Calculated properties

- Ni₆CoMn₈O₂₃F (space group P1): HSE06 site magnetic moment (max.) 2.55 μB, spontaneous magnetization 0.19 T, energy of the lowest non-ferromagnetic order relative to the ferromagnetic state -55 meV per magnetic atom
- Zn₂HfO₄ (space group Pmn2₁): r2SCAN crystal density 7.31 g/cc, formation energy ΔE_cp relative to the most competing phases 33 meV per atom, cohesive energy 5.48 eV/atom
- MgNiF₅ (space group C2/c): r2SCAN (remark: the magnetic order is undecided) site magnetic moment (max.) 0.94 μB, spontaneous magnetization 0.15 T
- Ti₄Mn₄Al (space group R3̄): PBEsol formation energy from the elements -0.2 eV/atom
- TiWN₃ (space group C2/m): r2SCAN formation energy from the elements -1.0 eV/atom
- NiHf2O5 (space group P-1): r2SCAN+U crystal density 9.37 g/cc, formation energy ΔE_cp relative to the most competing phases 49 meV per atom
- TiMo3 (space group P4/mmm): the learned potential PET-MAD, at its own relaxed structure and not DFT's MLIP-relaxed volume 15.82 Å³/atom, formation energy from a machine learning potential at its own optimized geometries -0.121 eV/atom, machine-learned force field energy above the hull of competing phases at MLFF-optimised geometries 43 meV per atom
- MnCoAl2 (space group P4/mmm): r2SCAN bulk modulus B 118 GPa